{"formula": "BaVSnF6", "sg": "P1", "case": "neutral Sn interstitial, 27-atom cell", "xc": "DSH", "calculated gap between filled and empty levels [eV]": 2.330, "net spin moment of the cell [μB]": 9, "largest spin moment on one atom [μB]": 2.338}
{"formula": "AgAuSn", "sg": "No. 216", "case": "(110) surface, 13.6 Å film", "xc": "r2SCAN meta-GGA", "density of states within about 0.2 eV of the Fermi level [states/eV per atom]": 0.433}
{"formula": "KMgSbCl6", "sg": "P312", "xc": "PET-OMat-S (machine-learned potential)", "formation energy [eV per atom]": -1.65}
{"formula": "BeCdSe2", "sg": "I-42d", "xc": "HLE16", "mean electronic relative permittivity": 5.257, "long-wavelength refractive index (mean over directions)": 2.293, "birefringence (extraordinary less ordinary index)": -0.073}
{"formula": "BaV2P2", "sg": "No. 139", "case": "sulfur-for-phosphorus substitution, 1 in 10", "xc": "r2SCAN+SOC", "substitution energy [eV]": -0.81}
{"formula": "GeSi7", "sg": "R-3m", "case": "Sb substituting for Ge, under +0.8% of biaxial strain in the (0001) plane ({111} on the underlying cubic axes), 1 in 4", "xc": "SCAN+rVV10", "remark": "doubtful: it includes the strain energy of another functional's geometry", "substitution energy [eV]": 0.11}
{"formula": "Ti2VSi2Ge", "sg": "No. 65", "case": "(010) surface, 6.4 Å film", "xc": "r2SCAN meta-GGA", "remark": "doubtful", "net magnetic moment [μB per atom]": 0.12}
{"formula": "TiMo3", "sg": "No. 225", "xc": "r2SCAN meta-GGA", "density [g/cm³]": 8.931, "mean distance to the nearest neighbour [Å]": 2.727, "lattice constant a [Å]": 6.297, "mean distance from Mo to its 8 nearest neighbours [Å]": 2.727, "mean distance from Ti to its 8 nearest neighbours [Å]": 2.727}
{"formula": "NbMo3", "sg": "No. 225", "case": "(110) surface, 6.7 Å film", "xc": "r2SCAN+D3(BJ)-ATM", "density of states within about 0.2 eV of the Fermi level [states/eV per atom]": 1.090}
{"formula": "Si3CGe2", "sg": "No. 20", "case": "neutral carbon-on-silicon antisite (next to 1 C), 24-atom cell, from the pure elements", "xc": "vdW-DF3-opt2", "remark": "doubtful: it includes the strain energy of another functional's geometry", "formation energy [eV]": 2.41}
{"formula": "RbCoBiCl6", "sg": "P312", "case": "(11-20) surface, 13.4 Å film", "xc": "HSE06 hybrid DFT", "surface energy [J/m²]": 0.11}
{"formula": "ScIn4AlN6", "sg": "No. 156", "case": "cadmium-for-indium substitution (site 4 of 4), 1 in 16", "xc": "r2SCAN meta-GGA", "lattice constant a [Å]": 3.459, "lattice constant c [Å]": 16.85, "mean distance from the doped site to its 4 nearest neighbours [Å]": 2.220, "change in volume per atom [%]": 0.236}
{"formula": "Ti5In2Sn", "sg": "No. 139", "case": "neutral tin vacancy, 40-atom cell, from the pure elements", "xc": "DFT-LDA", "remark": "doubtful: it includes the strain energy of another functional's geometry", "formation energy [eV]": 4.67}
{"formula": "UPt3", "sg": "P63/mmc", "case": "(0001) surface, 5.0 Å film", "observed": "bulk UPt3 (P63/mmc): band gap 0 eV (a metal, no gap)", "xc": "r2SCAN meta-GGA", "calculated band gap [eV]": 0.00}
{"formula": "In4GaP5", "sg": "I-4m2", "xc": "HSE06 hybrid DFT", "formation energy [eV per atom]": -0.35}
{"formula": "Pt7SnSb2", "sg": "No. 139", "case": "(100) surface, 5.9 Å film", "xc": "HSE06 hybrid DFT", "remark": "doubtful: it includes the strain energy of another functional's geometry", "surface energy [J/m²]": 1.40}
{"formula": "Sc6WSb2", "sg": "No. 189", "case": "(10-10) surface, 19.6 Å film", "xc": "mBEEF", "calculated band gap [eV]": 0.00}
{"formula": "ScInW2O8", "sg": "No. 164", "xc": "r2SCAN meta-GGA", "median energy of the optical transitions [eV]": 7.231}
{"formula": "AgIn2Po3At", "sg": "P1", "case": "S substituting for At, 1 in 4", "xc": "DFT (PBEsol)", "calculated gap between filled and empty levels [eV]": 0.000}
{"formula": "TiMo2S6", "sg": "No. 8", "xc": "r2SCAN+D3(BJ)", "lattice constant a [Å]": 12.21, "lattice constant b [Å]": 3.213, "lattice constant c [Å]": 9.581}
{"formula": "CaY4Pt5", "case": "film, in (101) orientation,, about 10 Å thick ({510} on the underlying cubic axes), with Au for the outermost Pt", "xc": "N12", "density of states within about 0.2 eV of the Fermi level [states/eV per atom]": 0.566}
{"formula": "Sc2PtSn", "sg": "No. 11", "xc": "DFT (PBEsol)", "elastic Debye temperature [K]": 286.3}
{"formula": "MnPt5Ni6", "sg": "Cmmm", "case": "(010) surface, 5.6 Å film", "xc": "DFT (PBEsol)", "mean distance to the nearest neighbour [Å]": 2.508, "distance between the film's outermost nuclei [Å]": 3.734, "shortest distance between two atoms [Å]": 2.461}
{"formula": "ZnTe (zinc telluride)", "sg": "No. 181", "case": "iridium-for-zinc substitution, 1 in 12", "xc": "DFT-LDA", "remark": "doubtful: it includes the strain energy of another functional's geometry", "substitution energy [eV]": 1.75}
{"formula": "Hf3Co", "sg": "No. 63", "xc": "SevenNet-l3i5 (machine-learned potential)", "formation energy [eV per atom]": -0.28}
{"formula": "Fe2Pd8Ag", "sg": "C2/m", "xc": "HSE12", "net magnetic moment [μB per atom]": 0.85}
{"formula": "Zr6N", "sg": "C2/m", "case": "C substituting for N, 1 in 4", "xc": "optPBE-vdW", "density of states within about 0.4 eV of the Fermi level [states/eV per atom]": 0.974}
{"formula": "KFeCl4", "sg": "P21/c", "case": "(001) surface, 14.6 Å film", "xc": "HSE06 hybrid DFT", "electron affinity [eV]": 4.94}
{"formula": "TlF", "case": "(010) film, about 9 Å thick, with Cs for the outermost Tl", "xc": "rMGGAC", "electron affinity [eV]": 0.40}
{"formula": "NbRuCu", "sg": "No. 107", "xc": "DFT-LDA", "calculated band gap [eV]": 0.00}
{"formula": "SiTe (silicon monotelluride)", "sg": "No. 36", "case": "free-standing 2D crystal, 3 layers", "xc": "HSE06+D3", "calculated smallest direct gap [eV]": 1.133}
{"formula": "HfGaAl", "sg": "No. 129", "case": "(100) surface, 7.7 Å film", "xc": "DFT (PBEsol)", "density of states within about 0.2 eV of the Fermi level [states/eV per atom]": 0.570}